{"formula": "a free-standing (001) film of 6 cation layers cut from polar orthorhombic (Pca21) HfO2", "case": "polar axis c, with 1 HF taken up on each face per 26 Å² cell, faces named by its polarization as cut", "xc": "r2SCAN+rVV10", "remark": "not checked against measurements; the film left that phase as it relaxed, and what it became depends on the search", "surface excess energy per unit area relative to the parent crystal and gaseous HF at 0 K, averaged over both sides [J m⁻²]": 0.480, "E_form from bulk monoclinic P21/c and free molecular HF at 0 K [meV per cation]": 175.7}
{"formula": "unsupported 3-cation-layer (111) slab cleaved from ferroelectric o-Hf0.5Zr0.5O2 (Pca21)", "case": "polar axis [001], Hf planes alternating with Zr planes, O → 2 F substitution at a coverage of 4 per 45 Å² on each surface", "xc": "LDA on r2SCAN+rVV10 geometries", "remark": "not checked against measurements; includes the effect of the field from its faces' net charge; it may have no barrier to the lower form; only metastable", "excess energy normalised to surface area, averaged over both sides, taking the crystal and free HF and H2O at 0 K as zero [J m⁻²]": -0.911, "E_rel w.r.t. bulk monoclinic P21/c, HF(g) and H2O(g) at 0 K [meV per cation]": -386.8, "reaction energy ΔEr of the pristine film with HF, releasing H2O, per O replaced by 2 F (negative if favourable) [eV]": -1.719}
{"formula": "a free-standing (100) film of 4 cation layers cut from cubic (Fm-3m) ZrO2", "case": "bare", "xc": "r2SCAN+rVV10", "remark": "not checked against measurements; the film left that phase as it relaxed, and what it became depends on the search", "slab energy in excess of the bulk crystal divided by the total area of both surfaces [J m⁻²]": 1.435, "E − E(bulk monoclinic P21/c) [meV per cation]": 715.7, "absolute vacuum-level difference between the two surfaces [eV]": 0.00}